Simulation summary

According to hybrid DFT (HSE06), oxygen vacancy near the a-HfO2/a-InGa3Zn2O8 interface (1.4 Å into the amorphous InGa3Zn2O8 from interface 1, at a site bonded to 2 Ga + 1 Hf) (remark: one site in one model; this method missed its lab check) has an isotropic HFCC (69Ga) of the atom with the largest spin population, charge state +1 of 1531.1 MHz.
According to RPBE, a N3≡Ga• dangling bond near the Al2O3/Al0.25Ga0.75N(0001) interface (0.9 Å into the Al0.25Ga0.75N from interface 1, the Ga face, (0001), of Al0.25Ga0.75N against Al2O3, total charge 0, reaction: Ga-H + H′2 → Ga-H′ + HH′) (remark: one path at one site in one model; not checked against measurements) has an energy of the reaction's starting structure, taking the isolated uncharged passivated site plus H2 in vacuum as zero of 1.31 eV, an energy of the transition state with respect to a lone neutral passivated site and a free H2 molecule of 2.39 eV and a final-state energy relative to the isolated neutral passivated site and gas-phase H2 of 0.91 eV.
According to r2SCAN+rVV10, wurtzite AlN doped with 25% Nd on the cation sites (stress-free, one quasi-random Al36Nd12N48 cell, uniform polarization reversal through the layered hexagonal structure) (remark: this method missed its lab check; real films switch at far lower fields) has an ideal coercive field from the steepest point of the switching energy profile, forward of 37.2 MV/cm and an ideal coercive field from the steepest point of the switching energy profile, backward of 32.9 MV/cm.
At the r2SCAN+rVV10 level, the reaction O-H* + HfCp(NMe2)3 → O-Hf(C5H5)(NMe2)2* + HNMe2 (HfCp(NMe2)3 = (cyclopentadienyl)tris(dimethylamido)hafnium) on methylated a-SiO2 representing SiOCH, with surface densities of 2.8 nm⁻² for Si-CH3 and 1.4 nm⁻² for OH (1.45 nm² cell) (remark: one patch of a glass that a learned potential made; the slab may have a lower form) shows a H–N separation at the saddle point for the bond that forms of 1.31 angstrom, a Hf–O separation at the saddle point for the bond that forms of 3.50 angstrom, an O–H separation at the saddle point for the bond that breaks of 1.16 angstrom, a Hf–N separation at the saddle point for the bond that breaks of 2.16 angstrom, a TS imaginary frequency (lower bound) of 359 cm^-1 and a ZPE(TS) − ZPE(separated reactants) of -0.03 eV.
At the DFT (r2SCAN) level, the bcc Mo(110) / L12 Zr3Al(111) junction (listed from the bottom up, matched at 18:4 surface cells, strained by up to 2.3%, close-packed rows parallel) (remark: this method missed its lab check; an idealized interface) shows a work of adhesion between the lower Mo and the upper Zr3Al of 4.21 J m⁻².
At the PBE0-D3(BJ) level, gaseous BH3(NH2Me) shows a coordination bond length B-H, central atom to ligand of 1.213 angstrom, a coordination bond length B-N, central atom to ligand of 1.624 angstrom, an IAO charge on the central B of -0.41 e and a Bader charge of the central B atom of 1.84 e.
According to ωB97M-V//r2SCAN+rVV10, the reaction AlMe3 → AlMe2* + Me* (AlMe3 = trimethylaluminium) at a full inhibitor layer of (dimethylamino)trimethylsilane (bound by SiMe3(NMe2) + H* → SiC3H9* + C2H7N; 2.7 per nm²) on amorphous Al2O3 with 7.2 OH per 100 Å² of surface (1.11 nm² cell) (remark: not checked against measurements; one patch of a glass that a learned potential made; the slab has a lower form) has an energy of the adsorbed products relative to the separated reactants of -0.05 eV.
At the transition-state theory on optB88-vdW//r2SCAN+rVV10 level, the reaction Ru(EtCp)2 → C14H17Ru* + H* (by C-H scission; Ru(EtCp)2 = bis(ethylcyclopentadienyl)ruthenium) at a full inhibitor layer of acetic acid (bound by AcOH → C2H3O* + O* + ½ H2; 3.9 per nm²), less one molecule per cell, on Mo(110) (clean surface) (1.54 nm² cell, gas at 10 Pa) (remark: not checked against measurements; with estimated vibrations) shows an activation energy for reaction out of the adsorbed state from the Arrhenius equation at 250 °C of 0.84 eV, a lg(k/s⁻¹) for the reaction starting from the adsorbed state, 250 °C of 4.8, a log10 of the reverse rate constant in s⁻¹ at 250 °C of 10.9 and a log10 of the reaction probability at 250 °C of -1.4.
At the DFT (PBEsol) level, Sc:HfO2, tetragonal P42/nmc, 6.25% cation-site substitution with 1.56% compensating and 3.12% additional uncompensated O-site vacancies (stress-free, one quasi-random Hf30Sc2O61 cell) (remark: not checked against measurements; the tetragonal cell is distorted, and is tetragonal only on average) shows a smallest of the three pseudocubic lattice parameters of 5.040 angstrom, a median of the three pseudocubic lattice parameters of 5.081 angstrom and a pseudocubic long-axis length of 5.129 angstrom.
At the B2GP-PLYP-D3(BJ)//ωB97X-D3(BJ) level, the gas-phase dissociative ionization e⁻ + SiF3(OMe) → SiF2(OMe) + F⁺ + 2 e⁻ (remark: not checked against measurements) shows a thermodynamic threshold (T = 0 K) of 24.34 eV.
At the rev-vdW-DF2 level, the reaction CHCO* → CH* + CO* on Ru(0001) (remark: not checked against measurements) shows an energy of reaction with all species adsorbed separately of -0.89 eV.
According to r2SCAN+rVV10, the band of the rock of SiH3 bonded to Si (2 modes per cell) at the reacting site after the step Si2H6(g) → Si2H5* + H* (at the two atoms of one dimer (bare Si and bare Ge)) on Si(001)-2×1 with all other surface sites capped by H (2.4 nm² cell) (remark: the product may have lower forms) has a proportion of the band due to the named motion of 65 %.